Crystal	Case	Method	Remark	Result
H-covered Si(001)-2×1, with its top layer of Ge	reaction H* + H* → H2(g) (recombinative desorption) at the two atoms of one dimer (Ge-H and Ge-H), 2.36 nm² surface cell	RPBE//r2SCAN+rVV10	r2SCAN+rVV10 missed its lab check on barriers	activation energy barrier (Ea) 2.09 eV; Eb,rev referenced to the adsorbed products 1.06 eV
Cu_6 cluster on the clean MgO(100) surface	most stable configuration found, no reaction with the surface	HSE06+D3(BJ)//r2SCAN+rVV10	the same calculation in r2SCAN+rVV10 missed its lab check	energy gain per atom on clustering of isolated adatoms (positive if clustering is favorable) 1.19 eV; per-atom atomization energy of the supported cluster, to free atoms and the bare surface 2.30 eV; energy to split into supported clusters of 4 and 2 atoms 1.96 eV